First-principles data

Q: What does r2SCAN meta-GGA give for CaO2 (calcium peroxide) [Pna21]?
A: The static ε_r is 8.8.